Computed values

amorphous HfO₂ with 6.7 F atoms/nm², surface Hf atom (bonded to 5 O and F, and to O of the adsorbate; 3.9 Å below the adsorbate-free surface's top heavy atom; one of 2 alike) beside adsorbed atomic O, coverage 0.84 × 10¹⁴ cm⁻²
functional: r2SCAN+rVV10
remark: one small patch, and a learned potential made the glass; the surface is metastable, as it has a lower form; a bond of the surface opens
min. Hf-O bond distance: 2.06 Å
largest bond length d(Hf–O): 2.27 Å
hafnium–fluorine bond length: 2.25 Å
Hf–O bond length to the adsorbate: 2.15 Å